First-principles data

| Compound | Space group | System | Theory | Remark | Density of states within about 0.4 eV of the Fermi level [states/eV per atom] | Spin polarisation near the Fermi level [%] | Largest spin moment on one atom [μB] |
|---|---|---|---|---|---|---|---|
| VFe₂NiPt | P2/c, monoclinic | superlattice period 2 + 2 | vdW-DF2 | doubtful | 1.196 | -17.37 | 2.258 |